native oxide of molybdenum, modeled as amorphous MoO3 with 4.1 OH per nm², reaction O-[C4H12NSi]* + Hf(NMe2)4 → O-Hf(NMe2)3* + [C4H12NSi]NMe2 (Hf(NMe2)4 = tetrakis(dimethylamido)hafnium) at a full inhibitor layer of bis(dimethylamino)dimethylsilane (bound by SiMe2(NMe2)2 + H* → SiC4H12N* + C2H7N; 2.0 per nm²), less one molecule per cell,, 1.46 nm² supercell | optB88-vdW//r2SCAN+rVV10 (remark: not checked against measurements; may be too low, as electrons probably enter the slab's coarsely sampled conduction band; one patch of a glass that a learned potential made) | reaction energy from the separated reactants to the adsorbed products -1.35 eV
disordered RuO2 adlayer on Ru(0001) with surface OH coverage of 3.8 per nm² (model of native RuOx on Ru), reaction Hf(MeCp)2Me2 → Hf(MeCp)2Me* + Me* (Hf(MeCp)2Me2 = dimethylbis(methylcyclopentadienyl)hafnium), supercell area 1.57 nm², p_gas = 10 Pa | transition-state theory on r2SCAN+rVV10 (remark: this method missed its lab check on sticking probabilities; no saddle was found; one patch of a glass that a learned potential made) | log10 of the one-way (forward) rate per site in s⁻¹ at 250 °C, with no reverse reaction 4.1
non-crystalline HfO2 with 6.7 surface OH groups per square nanometer, reaction O-[C3H9Si]* + Hf(OiPr)4 → O-Hf(OiPr)3* + [C3H9Si]OiPr (Hf(OiPr)4 = tetraisopropoxohafnium) at a full inhibitor layer of (dimethylamino)trimethylsilane (bound by SiMe3(NMe2) + H* → SiC3H9* + C2H7N; 2.5 per nm²), less one molecule per cell,, supercell area 1.19 nm², p_gas = 10 Pa | transition-state theory on ωB97M-V//r2SCAN+rVV10 (remark: not checked against measurements; an upper limit; one patch of a glass that a learned potential made; with estimated vibrations) | log10 k in s⁻¹ for the product desorption step at 250 °C 10.9 | log10 of the reaction probability per surface collision at 250 °C 0.0
clean Ru(0001), reaction [C6H17N2Si]* + Ru(acac)2(CO)2 → [C6H17N2Si]Ru(acac)2(CO)* + CO (Ru(acac)2(CO)2 = bis(acetylacetonato)dicarbonylruthenium) at a full inhibitor layer of bis(dimethylamino)dimethylsilane (bound by SiMe2(NMe2)2 → SiC6H17N2* + ½ H2; 1.9 per nm²), 1.57 nm² supercell | rev-vdW-DF2//r2SCAN+rVV10 (remark: not checked against measurements) | reaction energy from the separated reactants to the adsorbed products 0.56 eV | energy of the separated products relative to the separated reactants 0.81 eV
clean W(110), bis(ethylbenzene)molybdenum adsorbed on a full inhibitor layer of butanethiol (bound by BuSH → C4H9S* + ½ H2; 6.1 per nm²), less one molecule per cell,, supercell area 1.48 nm², p_gas = 10 Pa | transition-state theory on rev-vdW-DF2//r2SCAN+rVV10 (remark: not checked against measurements; a structure isn't fully relaxed; the reference layer relaxed to a lower form; with estimated vibrations) | base-10 logarithm of the equilibrium fractional coverage of the intact adsorbate at 250 °C, without reactions -11.3
amorphous SiO2 at 4.1 OH·nm⁻² bearing the O-Ru(EtCp)* species left when Ru(EtCp)(NC4H4) reacts with O-H* and loses its pyrrolyl ligand as pyrrole, reaction Ru(EtCp)* + H2 → RuH(EtCp)* + H* (with that H on an atom that held the fragment), 1.45 nm² supercell | r2SCAN+rVV10 (remark: one patch of a glass that a learned potential made; the precursor's own reaction is doubtful; the slab has a lower form) | d(H–O) of the new bond in the product 1.04 Å | d(Ru–H) of the new bond in the product 1.69 Å
amorphous Si3N4 with surface densities of 4.3 NH2 and 4.3 NH per nm², HfCl4 adsorbed on a full inhibitor layer of phenol (bound by phenol → C6H5O* + H*; 1.7 per nm²), 1.16 nm² supercell | r2SCAN+rVV10 (remark: not checked against measurements; one patch of a glass that a learned potential made; the slab has a lower form) | adsorption energy for molecular (undissociated) adsorption, negative if favorable -1.96 eV
TiN(111) with θ(O) = 1 at the next N sites and θ(H) = 1/3 on top of the O, tricarbonyl(trimethylenemethane)ruthenium adsorbed on a full inhibitor layer of 3-hexyne (bound by hexyne + H* → C6H11*; 3.1 per nm²), less one molecule per cell,, 1.62 nm² supercell | transition-state theory on optB88-vdW//r2SCAN+rVV10 (remark: not checked against measurements; with estimated vibrations) | 150 °C rate constant for desorption as the intact molecule, as log10(k/s⁻¹) 11.1 | 250 °C rate constant for desorption as the intact molecule, as log10(k/s⁻¹) 12.4
amorphous Al2O3 with 7.2 OH per nm², reaction MoCl5 → MoCl4* + Cl* at a full inhibitor layer of octylphosphonic acid (bound by OctPO3H2 → OctPO3H2*; 4.5 per nm²), less one molecule per cell,, 1.11 nm² cell, gas at 10 Pa | transition-state theory on r2SCAN+rVV10 (remark: not checked against measurements; a product has no bond to the surface, and might desorb; a surface atom is drawn up, over an unknown barrier; an unconfirmed saddle; one patch of a glass that a learned potential made; the reference layer relaxed to a lower form; the slab has a lower form; with estimated vibrations) | log10 of the net turnover frequency in s⁻¹ at 250 °C, neglecting competing reactions -10.2 | log10 of the net turnover frequency in s⁻¹ at 400 °C, neglecting competing reactions -8.5 | log10 of the net turnover frequency in s⁻¹ at 550 °C, neglecting competing reactions -7.5
clean Cu(110), reaction HfCl4 → HfCl3* + Cl* at a full inhibitor layer of aniline (bound by aniline → C6H6N* + ½ H2; 3.7 per nm²), supercell area 1.08 nm², p_gas = 10 Pa | transition-state theory on rev-vdW-DF2//r2SCAN+rVV10 (remark: not checked against measurements; from a constrained structure, not a true saddle; the inhibitors move aside, over an unknown barrier; with estimated vibrations) | activation energy for reaction out of the adsorbed state from the Arrhenius equation at 250 °C 0.94 eV | log k (base 10, k in s⁻¹) for the surface reaction from the adsorbed state at 250 °C 4.0 | log10(k_rev/s⁻¹) at 250 °C 4.6 | log10 of the one-way (forward) rate per site in s⁻¹ at 250 °C, with no reverse reaction -5.2
wz-CoO(0001) with 5.7 bridging OH nm⁻², as a model of the native oxide on cobalt, reaction O-H* + Mo(PhEt)2 → O-Mo(PhEt)(PhEt·H)* (Mo(PhEt)2 = bis(ethylbenzene)molybdenum), 1.40 nm² supercell | HSE06-D3(BJ)//r2SCAN+rVV10 (remark: r2SCAN+rVV10 missed its lab check on barriers; a lower path may exist) | barrier height measured from the adsorbed state 1.91 eV | TS energy relative to separated reactants 0.82 eV
bare Mo(110), H2 adsorbed on a full inhibitor layer of benzenethiol (bound by PhSH → C6H5S* + ½ H2; 2.0 per nm²), 1.54 nm² cell, gas at 10 Pa | transition-state theory on rev-vdW-DF2//r2SCAN+rVV10 (remark: r2SCAN+rVV10 missed its lab check on layers' densities and losses; includes a rearrangement of the surface) | base-10 logarithm of the equilibrium fractional coverage of the intact adsorbate at 250 °C, without reactions -8.4